Computed values

| compound | space group | case | theory | remark | result |
|---|---|---|---|---|---|
| amorphous In-Ga-Zn oxide (In:Ga:Zn = 3:1:1) | - | O atom (bonded to 3 In at 2.08 to 2.18 Å), defect-free, quenched sample 7 | r²SCAN | such values missed their lab check; a learned potential made the glass | ¹⁷O quadrupolar coupling constant C_Q 4.67 MHz; EFG asymmetry parameter η 0.63 |
| Ge(111), with one H on each top Ge atom | - | etch step (*Ge)SiH(OH)2 + HCl(g) → *GeH + SiHCl(OH)2(g) (HCl breaking the last Si-Ge back bond), 1.25 nm² cell | HSE06-D3(BJ)//r²SCAN+rVV10 | its k-points omit Γ, so the gap may be too wide | vacuum-referenced energy of the slab's lowest unoccupied state after reaction and desorption of any volatile product -3.05 eV |
| SiH3 adsorbed on the CH3-precovered (6.8 nm⁻²), Co/Si-terminated CoSi(100) surface | - | simulation cell of 1.17 nm² in the surface plane | RPBE//rev-vdW-DF2 | the same calculation in rev-vdW-DF2 missed its lab check on clean surfaces | formation energy w.r.t. SiH4(g) + H2(g) 0.19 eV; adsorption energy penalty vs. the clean surface (positive = weaker binding) 0.84 eV |
| single adsorbed tantalum atom on (111)-oriented copper strained 1.5% in biaxial tension | - | - | PBEsol | the same calculation in r2SCAN+rVV10 missed its lab check on metal adatoms | energy of adsorption from the free atom (negative for stable adsorption) -4.619 eV |
| 2 B_Mg + 1 V_Mg in 16-formula-unit rock-salt MgO | - | lowest-total-energy arrangement found, relaxed lattice and positions, Fmm2 | DD-PBE0 on r²SCAN+rVV10 geometries | not checked against measurements | calculated energy gap 7.7 eV |
| gaseous W(CO)5(thf) | - | name: pentacarbonyl(tetrahydrofuran)tungsten | binary-encounter-Bethe (BEB) theory on Hartree-Fock orbitals with an ωB97M-V threshold | not checked against measurements; its ionization threshold is unsure | total electron-impact ionization cross section Q_ion(8 eV) 0.248 Å²; total electron-impact ionization cross section Q_ion(10 eV) 1.53 Å²; total electron-impact ionization cross section Q_ion(12 eV) 2.72 Å²; total electron-impact ionization cross section Q_ion(15 eV) 4.35 Å²; total electron-impact ionization cross section Q_ion(20 eV) 8.82 Å²; total electron-impact ionization cross section Q_ion(30 eV) 17.8 Å² |
| cubic Zn4SeS3 | P-43m | interstitial nickel, alloy with an ordered atomic arrangement | HSE06 | a lower state may be missing; this method missed its lab check on levels | emission bandwidth at room temperature for hole capture by a center of charge 0 0.39 eV |
| HiPr-amd adsorbed on Al/Cu-terminated η2-CuAl(001) (axes b < c < a) | - | HiPr-amd: N,N'-diisopropylacetamidine | rev-vdW-DF2 | this method missed its lab check | chemisorption or physisorption energy (negative if bound) -1.96 eV; formation energy E_f with respect to gaseous CH4, NH3 and H2 4.73 eV |
| cubic yttria | - | fluorine–silicon complex (F_O–Si_Y), lowest formation energy configuration for each q | HSE06 | the supercell may bias an open shell's anisotropy; not checked against measurements | minimum eigenvalue of the elastic dipole tensor P(q = -1), electron chemical potential at the VBM (positive for a defect that expands the host) -0.1 eV; elastic dipole P_mid (intermediate eigenvalue, positive for outward expansion of the crystal), charge -1, EF = VBM 6.7 eV; P_max(q = -1, EF = E_VBM), largest eigenvalue of the elastic dipole tensor (positive = expansion) 11.1 eV |
| solid Pd(C10H5F7NO)2 (C10H5F7NO has SMILES [O-]C(=Cc1ccccn1)C(F)(F)C(F)(F)C(F)(F)F) | - | molecular crystal, space group P21/c, 2 formula units per primitive cell | rev-vdW-DF2 | this method missed its lab check on differences between like compounds; probably too high, as the crystal has no thermal expansion or disorder; a very soft mode may overstate the entropy and pressure | molar sublimation entropy Δ_subS_m(298 K, 1 bar) 266 J/(mol K) |
| Ga2O3 (amorphous) | - | O atom (bonded to 3 Ga; 3.24 Å from the defect) at an O vacancy holding two H (charge 0; as two H on metals; the missing O was bonded to 3 Ga; nearest metals Ga at 1.9 Å, Ga at 2.2 Å, Ga at 2.6 Å, Ga at 2.7 Å and Ga at 2.9 Å) | r²SCAN | not checked against measurements; a learned potential made the glass; with the core hole its sign may differ | initial-state contribution to the O 1s binding energy shift from the average over O atoms in the defect-free film 0.42 eV; ΔEB(O 1s, initial state) with respect to the same site in the defect-free cell 0.16 eV |
| the aqueous cleavage of the Ge-O bond of GeF3-OSi(OH)3 (a cluster model of a silicate of Ge) by H3PO4 | - | 3 further explicit waters, etchant at 1 mol/L, associative path | r²SCAN-D4/SMD//B3LYP-D4 | this method missed its lab check | Gibbs free energy of the reactant complex relative to the separated reactants at 25 °C 3.4 kJ mol⁻¹; G_rel of the 1st intermediate (adduct, T = 25 °C, referenced to separated reactants) -4.3 kJ mol⁻¹; Gibbs free energy of the second transition state (H transfer) relative to the separated reactants at 25 °C -2.0 kJ mol⁻¹; relative Gibbs energy of the adduct INT2 (25 °C, separated reactants as zero) -47.6 kJ mol⁻¹; ΔG‡ for Ge-O bond formation via TS3 measured from the separated reactants at 25 °C -26.8 kJ mol⁻¹; Gibbs free energy change for forming the third intermediate (adduct) from the isolated reactants at 25 °C -66.9 kJ mol⁻¹ |
| α-cristobalite SiO2(101) with 4.9 F per nm² | - | C atom (in C9H17N2Zr; bonded to H, 2 C and Zr; one of 5 alike) of reacted ZrCp(NMe2)3 (split into C9H17FN2Zr (with F from the slab, with no bond to the surface) and C2H6N (on Si)), coverage 0.61 per nm² | r²SCAN on r²SCAN+rVV10 geometries | other products may be lower | Bader charge on C in the ground state -0.22 e; atoms-in-molecules (AIM) charge on C with the core vacancy present and its charge counted -1.28 e; Bader electron gain ΔN of the adsorbate in response to core ionization (overestimates the transferred charge) 0.07; spread of initial-state C 1s binding-energy shifts over like sites (maximum minus minimum) 0.17 eV |
| cubic ZnS:Ga (F-43m) with Ga_Zn on 3.12% of Zn sites, 8.0×10²⁰ cm⁻³ | - | periodic neutral impurities, r2SCAN lattice of the undoped host, spin-orbit coupling neglected | TASK on r²SCAN geometries | not checked against measurements | calculated mean energy of the minority-spin Ga s level in the gap (above the valence band edge) 3.81 eV; calculated bottom of the minority-spin Ga s level in the gap (above the valence band edge) 3.58 eV; calculated top of the minority-spin Ga s level in the gap (above the valence band edge) 3.86 eV; filling of the minority-spin Ga s level in the gap 0.0 %; share on Ga of the minority-spin Ga s level in the gap 43 % |
| surface reaction C6H6(ads) + O(ads) → cyclo[CCHCHCHCHCH](ads) + OH(ads) on Rh(100) | - | - | rev-vdW-DF2 | not checked against measurements | reaction energy at infinite separation of the adsorbed species 0.88 eV |
| Cl_O defect in a-In-Ga-O (In/Ga = 1/1) | - | parent site O, CN = 3: Ga (1.83 Å), In (2.09 Å), In (2.10 Å) | DD-PBE0 | a learned potential made the glass; not checked against measurements; one site in one model; one of its charges may have a lower form; the ion has left its site, so it's more like an interstitial near a neutral vacancy; includes a lasting rearrangement of the glass | (+/−) charge transition level below the CBM -0.39 eV |
| AlF2 adsorbed on the Al-terminated Al3Ta(110) surface pre-covered by 8.6 C nm⁻² | - | simulation cell of 1.4 nm² in the surface plane | rev-vdW-DF2 | the surface itself rearranges; the layer rearranges into a lower form than its reference; the layer has a lower arrangement that the search missed; may include a further rebuilding of the surface | work function change upon adsorption, ΔΦ -0.02 eV; upper end of the adsorbate's harmonic vibrational spectrum 481 cm⁻¹ |
| H loss from SiH3N(CH3)2* to give SiH2N(CH3)2* and H* on the Si-terminated (112) facet of tetragonal-phase MoSi2 already carrying 8.1 Cl adatoms per nm² | - | simulation cell of 1.24 nm² in the surface plane | optB88-vdW//rev-vdW-DF2 | the same calculation in rev-vdW-DF2 missed its lab check on clean surfaces' barriers; the surface itself rearranges; the layer has a lower arrangement that the search missed; the saddle has no imaginary mode on a rigid slab; may include a further rebuilding of the surface | reaction barrier measured from the adsorbed reactant 1.45 eV |
| wurtzite beryllia | P63mc | boron–vacancy complex (B_Be–V_O), charge +1, atom: O with 1 B at 1.53 Å and 3 Be at 1.71 to 1.74 Å, 1.5 Å from the defect | HSE06 ΔSCF on r²SCAN geometries | such values missed their lab check | O 1s core-level shift (CLS) referenced to the ideal bulk crystal 1.23 eV |
| tetragonal germania | - | yttrium replacing germanium, charge +1, spin 1, about C2v symmetry, nucleus: O with 2 Ge at 1.82 Å and 1 Y at 2.11 Å, 2.88 Å from the atom with the most spin, mean of 2 alike | DD-PBE0 on HSE06 geometries | the sign means little, as η is near 1 | ¹⁷O quadrupolar coupling constant CQ -5.85 MHz |
| unsupported (001) nanosheet comprising 12 cationic layers of orthorhombic Pca21-ZrO2 | - | spontaneous polarization along c, (1×2) supercell, 1 O²⁻/53 Å² shifted from the − face to the + face | r²SCAN+rVV10 | not checked against measurements | interlayer relaxation between cation layers 4 and 5 relative to the bulk (numbered from the positive polar surface) -0.3 %; interlayer relaxation between cation layers 5 and 6 relative to the bulk (numbered from the positive polar surface) -0.3 % |
| interstitial chlorine in amorphous indium zinc oxide (In:Zn = 1:2) | - | site-averaged value | DD-PBE0 | a learned potential made the glass; not checked against measurements; a lower hop is often missed; one hop doesn't show how mobile it is; the sites that gave a value needn't be typical | minimum single-hop activation energy for Cl migration, q = -1 1.04 eV |
| zinc-blende SiGe | - | carbon–vacancy complex (C_Si–V_Si), an ordered alloy, charge +1, Cs symmetry, local vibrational mode: the 3rd highest of 3 | r²SCAN | the cell may be too small; may depend on the cell's size and k-points | harmonic wavenumber ν̃ 485 cm⁻¹; vibrational frequency in the harmonic approximation with the defect's C labelled as ¹³C rather than ¹²C 468 cm⁻¹ |
| free-standing La2O3 (01-11) thin film of 6 cation layers (hexagonal, P-3m1) | - | indices based on a 3.9 × 3.9 × 6.1 Å unit cell, 2×1 supercell, coverage of 3 NH3 per 55 Å² on each side | one-shot HSE06 on r²SCAN+rVV10 orbitals and geometries | not checked against measurements | surface formation energy (mean of both faces, relative to the crystal and free NH3 at 0 K) 0.2 J m⁻²; energy with respect to hexagonal bulk (P-3m1) and isolated NH3 molecules at 0 K 60.8 meV per cation; total-energy change on adsorption per NH3 added to the pristine slab (negative if stabilizing) -0.524 eV |